Q: What does revTPSS give for orthorhombic VRuIr₂O₈ [No. 71] (remark: doubtful: it includes the strain energy of another functional's geometry)?
A: The RuIrO₄–VIrO₄ mixing energy (Cmmm endmembers as reference) is 2.529 meV/atom.